Calculated properties

At the ωB97X-D3(BJ) level, gaseous (CF3CO)2O (name: trifluoroacetic anhydride) shows a shortest carbon–fluorine bond length of 1.328 Å, a longest C–F bond distance of 1.340 Å, a distance between bonded carbon atoms of 1.553 Å, a shortest carbon–oxygen bond length of 1.183 Å and a longest C–O bond distance of 1.376 Å.
According to RPBE on r²SCAN geometries, the antiphase domain boundary on (100) in tetragonal titanium aluminide in P4/mmm (fault vector 1/2[011]) (remark: the same calculation in r2SCAN missed its lab check) has a planar fault energy of 304 mJ/m².
At the transition-state theory on r²SCAN+rVV10 level, the reaction C3H7Cl2OSi* + H* → C3H8Cl2OSi at a full inhibitor layer of trichloro(propyl)silane (bound by Si(nPr)Cl3 + H* → SiC3H7Cl2* + HCl; 2.5 per nm²) on a-HfO2 with a surface OH coverage of 6.7 per nm² (1.19 nm² supercell) (remark: this method missed its lab check on layers' densities and losses; one patch of a glass that a learned potential made; the loss may only thin the layer) shows a log10 of the net rate per site in s⁻¹ at 150 °C, for this reaction in the absence of competing ones of -11.1, a log10 of the net rate per site in s⁻¹ at 250 °C, for this reaction in the absence of competing ones of -5.4, a log10 of the net rate per site in s⁻¹ at 350 °C, for this reaction in the absence of competing ones of -1.5 and a log10 of the net rate per site in s⁻¹ at 450 °C, for this reaction in the absence of competing ones of 1.3.
According to DFT-r2SCAN, an O atom (bonded to 2 In and 1 Ga; to 2 In, 1 Ga and 1 Zn without the defect; 2.55 Å from the defect) at an O vacancy holding two H (charge 0; as two H on metals; the missing O was bonded to 2 In, 1 Ga and 1 Zn; nearest metals In at 2.1 Å, In at 2.1 Å, Ga at 2.3 Å, Zn at 2.8 Å and Ga at 3.3 Å) in amorphous In-Ga-Zn oxide (In:Ga:Zn = 3:1:2) (remark: not checked against measurements; a learned potential made the glass; includes a lasting rearrangement of the glass; with the core hole its sign may differ) has an initial-state oxygen 1s core-electron binding energy minus its mean value in the film without defects of 0.23 eV and an initial-state chemical shift of the O 1s XPS binding energy from the same atom's defect-free value of -0.11 eV.
At the ωB97M-V//ωB97X-D3(BJ) level, the homogeneous gas reaction in which SiCl4 and AlH(CH3)2 swap ligands to yield SiHCl3 and Al(CH3)2Cl (remark: not checked against measurements) shows a heat of reaction ΔH at 298 K of -84.3 kJ mol⁻¹, a ΔG of reaction at 100 °C and 1 bar of -89.9 kJ mol⁻¹, a ΔG of reaction at 200 °C and 1 bar of -91.3 kJ mol⁻¹, a ΔG of reaction at 300 °C and 1 bar of -92.6 kJ mol⁻¹ and a ΔG of reaction at 400 °C and 1 bar of -93.8 kJ mol⁻¹.
According to rev-vdW-DF2, CH3NHCHCH2 adsorbed on the Rh(111) surface (remark: this method missed its lab check on binding energies) has a Gibbs free energy change on adsorption (harmonic) at 200 °C and 10 Pa of -0.58 eV, a Gibbs free energy change on adsorption (harmonic) at 300 °C and 10 Pa of -0.30 eV and a Gibbs free energy change on adsorption (harmonic) at 400 °C and 10 Pa of -0.01 eV.
According to ωB97M-V//ωB97X-D3(BJ), gaseous HOCl (name: hypochlorous acid) has a Cl 3p contribution to the hole orbital after ionisation without geometry relaxation of 57 %, an O 2p contribution to the hole orbital after ionisation without geometry relaxation of 42 % and a √⟨r²⟩ of the orbital emptied upon vertical ionization of 1.3 Å.
At the harmonic transition-state theory on RPBE//rev-vdW-DF2 level, the reaction AlH2(Cp)* → AlH2* + (Cp)* on Al/Ir-terminated IrAl(110) (remark: the barrier may be far too high, as the path may not begin at the reactant's lowest pose) shows a common logarithm of the reaction probability per molecule striking the surface from the gas at 300 °C of -0.1.
According to DD-RSH-CAM, a zinc dopant on a magnesium site (Zn_Mg) in rutile magnesium fluoride in P4_2/mnm has a zero-phonon line for electron capture in charge state +1 of 11.75 eV, a Franck–Condon relaxation energy on electron trapping by the +1 charge state of 2.36 eV, a mean energy of the phonons coupled to electron capture by a center of charge +1 of 68 meV, a HR factor S, lower limit (e⁻ capture, charge state +1) of 34.7, a classical barrier height Eb for radiationless electron capture at defect charge +1 of 9.33 eV and a PL peak position for radiative electron capture by the +1 charge state of 9.38 eV.
According to rev-vdW-DF2//r²SCAN+rVV10, the reaction Mo(CO)6 → Mo(CO)5* + CO at a full inhibitor layer of butylphosphonic acid (bound by BuPO3H2 + OH* → PC4H10O3* + H2O; 3.4 per nm²) on a-SiO2 with a surface OH coverage of 4.1 per nm² (1.45 nm² supercell) (remark: not checked against measurements; from a constrained structure, not a true saddle; one patch of a glass that a learned potential made; the slab has a lower form) has an apparent barrier (transition state vs. separated reactants) of 1.99 eV, a reaction barrier from the adsorbed state of 2.64 eV and a ΔETS, inhibited minus uninhibited surface, each at its best site of 1.47 eV.
According to rev-vdW-DF2//r²SCAN+rVV10, MoCl5 adsorbed on a full inhibitor layer of 3-hexyne (bound by hexyne + H* → C6H11*; 2.7 per nm²), less one molecule per cell, on model native oxide of Mo: a-MoO3, 4.1 OH nm⁻² (1.46 nm² supercell) (remark: not checked against measurements; one patch of a glass that a learned potential made) has a molecular adsorption energy, E(surface + molecule) − E(surface) − E(molecule) of -0.73 eV.
At the PW6B95-D3(BJ)//ωB97X-D3(BJ) level, the homogeneous gas reaction in which AlF3 and AlH3 swap ligands to yield AlHF2 and AlH2F (remark: not checked against measurements) shows a heat of reaction ΔH at 298 K of -24.5 kJ mol⁻¹.
According to DFT-PBEsol, decohesion at a (0001) layer of beryllium atoms substituting for cobalt in hexagonal cobalt in P6_3/mmc (4.78 Be atoms/nm² (1 per 4 primitive surface cells), charge-neutral supercell, cleaved between atomic layers 1.98 Å apart) has a cohesive stress at a rigid separation of 2.2 Å of 6.19 GPa.
At the transition-state theory on r²SCAN+rVV10 level, the reaction SiH3(nBu) → SiH2(nBu)* + H* (SiH3(nBu) = butylsilane) on a-Al2O3 with a surface OH coverage of 7.2 per nm² (10 Pa gas pressure, 1.11 nm² cell) (remark: this method missed its lab check on sticking probabilities; includes a surface proton's move; one patch of a glass that a learned potential made; the product can fall back, so it assumes a further step that takes 1 s; the product is barely a minimum; the slab has a lower form; with estimated vibrations) shows a log10 of the net rate per site in s⁻¹ at 150 °C, for this reaction in the absence of competing ones of -18.1, a log10 of the net rate per site in s⁻¹ at 250 °C, for this reaction in the absence of competing ones of -17.6, a log10 of the net rate per site in s⁻¹ at 350 °C, for this reaction in the absence of competing ones of -17.3 and a log10 of the net rate per site in s⁻¹ at 450 °C, for this reaction in the absence of competing ones of -17.1.
At the ωB97X-D3(BJ) level, gaseous Hf(GeH3)Cl3⁻ (doublet, anion of: trichloro(germyl)hafnium) shows a net atomic charge of hafnium in the Hirshfeld scheme of 0.33 e, a Hirshfeld charge on the germyl ligand of -0.41 e, a lowest Cl Hirshfeld atomic charge of -0.33 e, a maximum Hirshfeld atomic charge q_max(Cl) of -0.30 e, a Hirshfeld spin density on Hf of 0.81 and a Hirshfeld spin population on the germyl ligand of 0.08.
At the DD-RSH-CAM level, potassium at an interstitial site (K_i) in t-zirconium oxide (remark: a lower state may be missing; the carriers may be the host's own; this method missed its lab check on levels) shows a ZPL position for hole capture by a center of charge 0 of 5.72 eV, a reorganization energy for hole capture by the q = 0 defect of 0.46 eV, an average vibrational quantum for hole capture by a center of charge 0 of 78 meV, a S (Huang–Rhys, lower bound) for h⁺ capture at q = 0 of 5.9, a classical barrier height Eb for nonradiative h⁺ capture at q = 0 of 15.06 eV and a peak emission energy Eem for hole capture at charge 0 (if radiative) of 5.26 eV.
At the r²SCAN+rVV10 level, ferroelectric orthorhombic (Pca2_1) Hf0.5Zr0.5O2(111) sandwiched between short-circuited Ag(111) electrodes (film thickness 6 cation planes, chemically ordered alloy, face-centered cubic silver strained in-plane to match the film, atomically sharp interfaces, single-domain state, P measured from cubic fluorite) (remark: not checked against measurements) shows a mean out-of-plane polar cation–anion displacement δz in the bulk crystal of 0.17 Å.
At the PBE0-D3(BJ)//ωB97X-D3(BJ) level, the CH3 + F channel of gas-phase CH3F dissociation (remark: not checked against measurements) shows a BDE at 0 K of 4.61 eV.
According to PBE0-D3(BJ)//ωB97X-D3(BJ), the gas-phase electron-impact dissociative ionization CH2FCH2F + e⁻ → H⁺ + CH2FCHF + 2e⁻ (parent molecule: 1,2-difluoroethane) has a thermodynamic energy threshold E_thr at 0 K of 17.65 eV.
At the RPBE level, CrB-type AlZr in Cmcm (remark: not checked against measurements) shows an aa component of the squared intraband plasma frequency, (ħω_p,aa)² of 33.0 eV², a ħ²ω_p² (Drude, E ∥ b) of 9.78 eV² and a (ħω_p,c)² of 11.4 eV².
According to r²SCAN on r²SCAN+rVV10 geometries, wurtzite GaN with Sc on an Ga site paired with a vacant N site at the 180° domain wall on (10-10) (IDB* inversion domain boundary, zigzag, net defect charge +1e, x, y, z = (0.333, 0.667, 0) and (0.333, 0.667, -0.5) in the nonpolar parent phase, one defect in every 99 Å² of boundary) (remark: not checked against measurements; uncorrected for its images' field, which can attract the wall) has a defect binding energy at the domain wall, where positive values favour binding of 0.404 eV and a magnitude of the defect energy difference between the two domains of 0.042 eV.
According to rev-vdW-DF2, single Bi atom on freestanding pristine monolayer NbS2 in the 1H phase (adatom at its adsorption site, supercell with 48 sheet atoms) has a work function on the adatom side of the sheet of 5.25 eV.
At the DFT-r2SCAN level, Ag replacing Mo at the peak of the γ-surface path for a 1/2[11-1] displacement on (112) in cubic molybdenum in Im-3m (remark: not checked against measurements) shows a segregation energy at the site closest to the fault plane (negative = bound) of -0.968 eV.
According to DFT (LDA), wurtzite GaN co-doped with Ca (12.5% of cation sites) and Si (12.5% of cation sites) (zero stress, one Ga36Ca6Si6N48 special quasirandom structure (SQS)) (remark: not checked against measurements) has an ε⊥^S (static, E ⊥ c) of 10.66 and a low-frequency dielectric constant for E ∥ c, clamped cell of 11.34.
According to PBEsol ΔSCF on r²SCAN+rVV10 geometries, a surface Ru atom (bonded to H, 6 Al and 4 Ru; level with the adsorbate-free surface's top heavy atom; one of 2 alike) beside intact adsorbed Zr(NMe2)4 on bare RuAl(110) (coverage 1.00 per nm²) (remark: its lab check passed, but had no case like this) has a Ru 3d5/2 relative binding energy (substrate line set to zero) of -0.10 eV.
At the PBEsol on rescaled r²SCAN geometries (VASP) level, substitutional Tl on the Ga sublattice at an anti-phase boundary on (110) in cubic gallium(III) arsenide in F-43m (after a lateral shift from the ideal structure, charge state 0) (remark: not checked against measurements; the reference site may not be converged) shows a segregation energy at the site closest to the fault plane (negative = bound) of -0.166 eV.
At the ωB97M-V//ωB97X-D3(BJ) level, gaseous HCS (name: thioformyl radical) (remark: not checked against measurements) shows an IE_v of 8.42 eV, an EA_v of 0.31 eV, an adiabatic electron affinity of 0.91 eV and a VDE (anion) of 1.36 eV.
According to B2GP-PLYP-D3(BJ)//ωB97X-D3(BJ), the gas-phase dissociative ionization e⁻ + SiCl(NMe2)3 → SiCl(NMe2)2⁺ + NMe2 + 2 e⁻ (remark: not checked against measurements) has a thermodynamic energy threshold E_thr at 0 K of 9.90 eV.
According to rev-vdW-DF2, the reaction TiNI* + H* → TiN* + HI* on N/Ti-terminated TiN(100) (remark: this method missed its lab check; no saddle, and the path may rise further; the top lies below the separated reactants or products) has an E_max(proposed path) − ΣE(separately adsorbed reactants) of 1.98 eV.
At the ωB97M-V/SMD//B3LYP-D4 level, the intermediate in the aqueous cleavage of the Ge-Cl bond of Ge(OH)3-Cl by HF with H3O⁺ (3 further explicit waters, etchant at 1 mol/L, its parts already together, associative path; at this point: adduct) shows a Wiberg bond index (WBI) for the Ge-Cl bond to the departing group of 0.60, an IAO-derived charge of the germanium center of 1.66 e, a leaving Cl atom charge (IAO) of -0.52 e and a Ge-F WBO (newly formed bond) of 0.48.
According to r²SCAN+rVV10, 3-hexyne adsorbed on bare θ-TaN(0001), ending in Ta (1.12 intact molecules per nm²) (remark: the surface is metastable, as it has a lower form) has a deformation energy of the substrate of 0.21 eV, an adsorbate deformation energy of 3.44 eV, a ΔE_int of the deformed adsorbate and slab of -9.54 eV and a nonlocal dispersion component of E_ads of -0.67 eV.
At the r²SCAN+rVV10 on rescaled rev-vdW-DF2 geometries level, substitutional I at the Mo site 1.5 Å below the Si-terminated Mo3Si(110) surface (relaxed I position: off-site) (remark: the same calculation in rev-vdW-DF2 missed its lab check on pure metals; metastable, as the impurity lies lower away from the site) shows a substitution energy of I for Mo (I referenced to gas-phase HI minus ½ H2, Mo to solid Mo) of 1.94 eV and an impurity segregation energy, E(this site) − E(same site type 4.1 Å deep) of -3.67 eV.